DFT results

the aqueous cleavage of the Si-F bond of Si(OSiH3)3-F (a cluster model of fluorinated SiO2) by HO2⁻ (keeping its O-O bond) (3 further explicit waters, etchant at 1 mol/L, associative path) was studied in ωB97M-V/SMD//B3LYP-D4 (remark: this method missed its lab check), where its electronic energy of the reactant complex relative to the separated reactants equals -46.5 kJ/mol, its electronic energy of the intermediate relative to the separated reactants (adduct) equals -96.5 kJ/mol, its electronic energy of the second transition state relative to the separated reactants (Si-F breaks) equals -64.1 kJ/mol and its electronic energy of the product complex relative to the separated reactants equals -73.3 kJ/mol.
the gas-phase ion-pair formation e⁻ + GeH2(py) → GeH2⁻ + pyridine⁺ + e⁻ (py: pyridine) was studied in PBE0-D3(BJ)//ωB97X-D3(BJ) (remark: not checked against measurements), where its thermochemical threshold energy at 0 K equals 8.90 eV.
An H atom (neighbours Zn at 1.74 Å (which has 3 O), Zn at 1.76 Å (4 O); nearest O at 2.39 and 2.49 Å) with the most spin in its sphere at interstitial H (charge 0; as H on metal; nearest metals Zn at 1.7 Å, Zn at 1.8 Å, In at 3.0 Å, Zn at 3.1 Å and Ga at 3.5 Å) in underdense amorphous InGaZnO₄ of density 5.24 g/cm³ was studied in HSE06 on r2SCAN geometries (remark: a learned potential made the glass; the structure isn't a minimum in HSE06; this form is never the stable one in HSE06), where its isotropic ¹H hyperfine coupling equals 853 MHz, its principal ¹H hyperfine value (smallest in size) equals 851 MHz, its principal ¹H hyperfine value (middle in size) equals 852 MHz and its principal ¹H hyperfine value (largest in size) equals 856 MHz.
Within rev-vdW-DF2 with spin-orbit coupling, a 4-monolayer-thick WS₂ film stacked AbA/BcB/AbA/BcB from bottom to top (sites lettered from the bottom, anions in capitals, doped by two symmetric gates, carriers at 300 K, atoms held fixed) (remark: not checked against measurements) is found to have a share of the carriers on layer 3 from the bottom with 1×10¹³ electrons per cm² of 0.37, a share of the carriers on layer 4 from the bottom with 1×10¹³ electrons per cm² of 0.16, a share of the carriers on layer 1 from the bottom with 3×10¹³ electrons per cm² of 0.27, a share of the carriers on layer 2 from the bottom with 3×10¹³ electrons per cm² of 0.22, a share of the carriers on layer 3 from the bottom with 3×10¹³ electrons per cm² of 0.30 and a share of the carriers on layer 4 from the bottom with 3×10¹³ electrons per cm² of 0.21.
Within RPBE//rev-vdW-DF2, the bond-breaking step that turns adsorbed SiI₃CH₂CHCH₂ into adsorbed SiI₂CH₂CHCH₂ plus iodine adatom on Co/Si-terminated CoSi(100) (remark: not checked against measurements; a pose with a barely broken bond is lower) is found to have a reaction energy (each species adsorbed separately) of -1.45 eV.
the Rh(CO)₂ adsorbate on Rh(211) was studied in rev-vdW-DF2, where its shortest bond from adsorbate Rh to surface Rh equals 2.61 Å, its shortest bond from adsorbate C to surface Rh equals 1.97 Å, its longest Rh-C bond length within the adsorbate equals 2.09 Å and its longest C-O bond length within the adsorbate equals 1.19 Å.
Within HSE06-D3(BJ)//r2SCAN+rVV10, the reaction Al* + F* + Sn(acac)2(g) → Al(acac)* + SnF(acac)(g) at a top Al atom (originally bonded to 2 O and 2 F) on amorphous Al₂O₃ (7.2 F nm⁻²) (1.11 nm² cell) (remark: not checked against measurements; one patch of a glass that a learned potential made; the surface is metastable, as it has a lower form) is found to have a reaction energy of the ligand's uptake of -0.99 eV.
Within harmonic transition-state theory on r2SCAN+rVV10//rev-vdW-DF2, H atom transfer from adsorbed CH₃CCHCCH₂ to the Al-terminated θ-CuAl₂(001) surface, leaving CH₂CCHCCH₂* (remark: the same calculation in rev-vdW-DF2 missed its lab check on barriers) is found to have a log10 of the forward rate constant in s⁻¹ (200 °C) of 2.4, a log10 of the forward rate constant in s⁻¹ (300 °C) of 4.1, a log10 of the forward rate constant in s⁻¹ (400 °C) of 5.4 and a log10 of the backward rate constant in s⁻¹ (300 °C, per site at unit coverages) of 9.3.